Within DFT (r2SCAN), the (100) surface of Sc3Hf2Si4 (space group P41212) (ending in 2 Si over Sc) is found to have a work function of 3.96 eV.
The (010) surface of Bi2NiMnO6 (space group P21/c) (ending in O over O and Bi, from the bulk band edges) was studied in hybrid DFT (HSE06), where its ionization potential equals 6.12 eV.
Within r2SCAN+rVV10 with HSE06 band edges, S on Sb's site in YSbS3 (space group P21/m) is found to have a transition level above valence band (+1/-1) of 0.38 eV and a transition level below conduction band (+1/-1) of 1.00 eV.
Within r2SCAN+U, a (0001)-oriented surface of MoF3 (molybdenum trifluoride) (space group R-3c) (top layer half a layer of F, then Mo) is found to have a filled surface states above valence top of 0.99 eV, an empty surface states below conduction bottom of 1.38 eV and a tensile surface stress averaged over directions of 1.3 N/m.
Within DFT (r2SCAN), a (110)-oriented surface of BiMg2O2(PO4) (space group Cmcm) (top layer MgO, then 2 O, from the bulk band edges) is found to have an ionization potential of 6.81 eV.
Within r2SCAN with HSE06 band edges, Mg replacing La (MgLa) in rhombohedral lanthanum oxyfluoride (space group R-3m) (remark: further charges may be stable) is found to have a transition level above valence band (0/-1) of 1.25 eV and a transition level below conduction band (0/-1) of 4.60 eV.
pyrochlore Y2V2O7 was studied in r2SCAN+U, where its calculated least direct gap equals 0.65 eV.
A neutral Sr vacancy in SrGd2O4 (space group Pnma) (Sr-rich) was studied in DFT (r2SCAN), where its unrelaxed formation energy equals 9.82 eV and its change of net moment equals 2 μB.
A (10-11)-oriented surface of hcp gold (top layer Au, then Au) was studied in DFT (r2SCAN), where its outer atoms move out from slab middle (Au) equals -0.09 Å.
Within r2SCAN+rVV10, Sb8Se9S3 (space group P-1) is found to have a nearest neighbours (Sb–S) of 2.46 Å and a nearest neighbours (Sb–Se) of 2.60 Å.
Within r2SCAN with HSE06 band edges, N replacing O (NO) in Ge(SeO3)2 (space group Pa-3) (in the growth that favours it most) is found to have a formation energy with Fermi level in mid gap of 4.24 eV.
A self-trapped hole (STH) in Sr2Bi2O2S3 (space group C2/m) was studied in DFT (r2SCAN) (remark: no self-trapped carrier was found), where its trapping energy equals 0.00 eV.